At the revPBE level, monoclinic Na2 O4 Si1 Zn1 (space group Pc) (+2.4% biaxial strain parallel to (001)) (remark: doubtful) shows a harmonic average of the effective mass of holes over crystal directions of 4.902 mₑ.
According to LDA, triclinic B2 Cl1 La1 O4 (space group P-1) (remark: doubtful) has a harmonic average of the effective mass of holes over crystal directions of 2.434 mₑ.
At the TPSS level, cubic Ba1 Ca1 O6 Ti1 Zr1 (space group F-43m) (lattice fixed to that of SrCaTiZrO6) (remark: doubtful) shows a harmonic average of the effective mass of holes over crystal directions of 1.208 mₑ.
At the PBE level, trigonal Al2 Lu1 O6 Y1 (space group P-3m1) ((10-10) in-plane biaxial strain of +1.6%, no out-of-plane cell relaxation) shows a harmonic average of the effective mass of holes over crystal directions of 1.271 mₑ, a strain energy per atom of 7.381 meV/atom and a direction-averaged in-plane stress σ_ip (positive for tension) of 6.082 GPa.
According to PBE, hexagonal Ga2 In1 N3 (space group P6_3mc) has a harmonic average of the effective mass of holes over crystal directions of 0.230 mₑ.
According to AM05, cubic Ba2 O6 Ti1 Zr1 (space group Fm-3m) has a harmonic average of the effective mass of holes over crystal directions of 1.145 mₑ.
According to PBE, trigonal Al3 Ga1 In2 P6 (space group P3m1) has a harmonic average of the effective mass of holes over crystal directions of 0.319 mₑ, a G_Hill of 40.03 GPa, an E_Hill of 101.4 GPa, a second-order elastic constant C11 of 129.6 GPa and a second-order elastic constant C12 of 48.57 GPa.
At the rev-vdW-DF2 level, trigonal Mg1 Pb1 Se2 (space group P3m1) (lattice fixed to that of PbCdSe2) shows a harmonic average of the effective mass of holes over crystal directions of 0.839 mₑ.
At the PBEsol level, monoclinic Ge1 Mg2 N4 Si1 (space group Pc) (uniaxially strained by +0.8% along [100]) shows a harmonic average of the effective mass of holes over crystal directions of 1.570 mₑ, a strain energy per atom of 0.572 meV/atom and a σ (uniaxial, tension positive) of 2.076 GPa.
According to LDA, a 2D sheet of Ge1 S1 has a harmonic average of the effective mass of holes over crystal directions of 0.210 mₑ and an average two-dimensional elastic modulus E_2D of 32.82 N/m.
At the rSCAN level, cubic La1 Na1 O6 Ti2 (space group Fm-3m) (remark: doubtful) shows a harmonic average of the effective mass of holes over crystal directions of 1.329 mₑ.
According to r2SCAN, tetragonal Al1 O4 Ta1 (space group P-4m2) has a harmonic average of the effective mass of holes over crystal directions of 1.033 mₑ.